Simulation summary

Compound & Space group & Theory & θ_D^el [K] \\
\hline
triclinic Cu₂ScInS₃Te & P1, no. 1 & PET-OMat-S (machine-learned potential) & 232.1 \\
monoclinic CSi₅ & P2/m, no. 10 & DFT (r2SCAN) & 712.7 \\
orthorhombic Ru₃RhAl₄ & Cmmm, no. 65 & DFT-PBEsol & 532.4 \\
orthorhombic GeSi₅C₆ & Pmm2, no. 25 & PET-OMAD-S (machine-learned potential) & 998.0 \\
cubic BaSrIn₂O₆ & Fm3̄m, no. 225 & MACE-MPA-0 (machine-learned potential) & 351.1 \\
Li2TlI3 & P-4m2 & DFT-PBEsol & 113.5 \\
orthorhombic Au₃Zn₂ & Immm, no. 71 & DFT-PBEsol & 183.0 \\
Mg2HgZn3Te6 & P3m1 & DFT-PBEsol & 184.4 \\
Ba2CaBi2 & P-3m1 & PET-OMAD-S (machine-learned potential) & 126.0 \\
La2NdYPd4 & Cm & PET-OMat-S (machine-learned potential) & 173.3 \\
rhombohedral LiCNS & R3m, no. 160 & DFT-PBEsol & 237.7 \\
tetragonal VRuCo₂ & P4/mmm, no. 123 & BEEF-vdW & 545.5 \\
orthorhombic LuNi₄Sn & Cmmm, no. 65 & DFT-PBEsol & 357.8 \\
monoclinic MgBe₃H₄F₄ & C2, no. 5 & PET-MAD-S 1.6 (machine-learned potential) & 381.2 \\
rhombohedral BeCdZn₂Se₄ & R3m, no. 160 & DFT-PBEsol & 261.9 \\
ZrAgSn & F-43m & DFT-PBEsol & 243.3 \\
orthorhombic In₃P₂As & Pmn2₁, no. 31 & DFT-PBEsol & 273.3 \\
orthorhombic Nb₃VCN₂ & Immm, no. 71 & DFT-PBEsol & 659.0 \\
rhombohedral NaSrCaInBr₆ & R3, no. 146 & DFT-PBEsol & 131.7 \\
monoclinic NaAuSe₂ & C2/m, no. 12 & DFT-PBEsol & 163.2 \\
trigonal Cs₂Y₂S₃Te & P3m1, no. 156 & DFT-PBEsol & 243.3 \\
trigonal SrGe₂Te₃ & P3̄m1, no. 164 & DFT-PBEsol & 250.6 \\
Y2CoNiSe6 & R-3 & DFT-PBEsol & 268.1 \\
rhombohedral NaGeP & R3m, no. 160 & N12 & 348.1 \\